{"compound": "ZrAlGe (zirconium aluminum germanide)", "space_group": "#189", "method": "DFT (PBEsol)", "electronic DOS in a window of about ±0.2 eV centered on the Fermi energy [states/eV per atom]": 0.656}
{"compound": "Bi3S3O2", "space_group": "I4/mmm", "method": "r2SCAN+D3(BJ)", "remark": "without LO-TO splitting", "highest-frequency Γ mode without LO–TO splitting [cm^-1]": 531}
{"compound": "Zr-Au-In-Sn compound ZrAuInSn", "space_group": "#47", "method": "DFT (PBEsol)", "bulk modulus K [GPa]": 110}
{"compound": "Nb1 Se1 Si1", "space_group": "#129", "method": "r2SCAN+D3(BJ)", "electronic DOS in a window of about ±0.4 eV centered on the Fermi energy [states/eV per atom]": 0.413}
{"compound": "Na2YScS4 (sodium yttrium scandium sulfide)", "space_group": "#164", "method": "PET-OMat-S (machine-learned potential)", "C44 [GPa]": 13.86, "polycrystalline Poisson's ratio ν (Hill average)": 0.279, "isotropic aggregate VP [km s⁻¹]": 5.271, "polycrystalline transverse sound velocity [km s⁻¹]": 2.918, "Debye temperature ΘD from the average sound velocity [K]": 345.5}
{"compound": "Sr-Pb-Bi compound SrPb2Bi", "space_group": "#123", "method": "DFT-LDA", "Fermi-surface average of vF [10⁵ m/s]": 6.267}
{"compound": "AuAlSeS", "space_group": "Pma2", "method": "PET-OMat-S+D3(BJ) (machine-learned potential)", "bulk modulus K [GPa]": 27}
{"compound": "Zr-Cr-Ir-Pt compound Zr6Cr3Ir2Pt", "space_group": "#65", "method": "DFT (PBEsol)", "electronic DOS in a window of about ±0.4 eV centered on the Fermi energy [states/eV per atom]": 0.804, "near-EF spin polarization [%]": -31.72, "highest spin moment of any atom [Bohr magnetons]": 0.966}
{"compound": "Li2RhSb (lithium rhodium antimonide)", "space_group": "#216", "method": "HSE06 hybrid DFT", "ΔHf [eV atom⁻¹]": -0.67}
{"compound": "RuNi2AgAl4", "space_group": "P4/mmm", "method": "DFT (PBEsol)", "remark": "without LO-TO splitting", "highest-frequency Γ mode without LO–TO splitting [cm^-1]": 350}
{"compound": "TiNiCu", "space_group": "I4mm", "method": "DFT (PBEsol)", "ΔHf [eV atom⁻¹]": -0.33}
{"compound": "Ag2 S2 Se2 Si1 Zn1", "space_group": "#5", "method": "MACE-MPA-0 (machine-learned potential)", "ΔHf [eV atom⁻¹]": -0.42}